Calculated properties

Within DFT-r2SCAN, Ca2NiRuSn4 (Amm2, #38) is found to have a Drude plasma energy ħΩ_p of 3.59 eV, a square root of the mean-square Fermi velocity of 5.44 ×10⁵ m/s, an interconnect figure of merit ρλ of 22.3 ×10⁻¹⁶ Ω m², a ħω_p,min of 3.05 eV, a maximum plasma frequency of 4.46 eV and a resistivity scaling figure of merit ρλ for the best axis of 14.2 ×10⁻¹⁶ Ω m².

Within DFT-r2SCAN, Y4IrInGe4 (C2/m, #12) is found to have a Drude plasma energy ħΩ_p of 1.71 eV, a square root of the mean-square Fermi velocity of 3.02 ×10⁵ m/s, an interconnect figure of merit ρλ of 55.1 ×10⁻¹⁶ Ω m², a ħω_p,min of 1.22 eV, a maximum plasma frequency of 2.24 eV and a resistivity scaling figure of merit ρλ for the best axis of 35.1 ×10⁻¹⁶ Ω m².